Computed values

Nb at the Σ3 (112)[1-10] symmetric tilt grain boundary in fcc Ir, substituting on the most compressed Ir site, one solute atom per 0.72 nm²; DFT-r2SCAN (remark: this method missed its lab check); segregation energy from a substitutional site in bulk Ir (negative if bound) 0.17 eV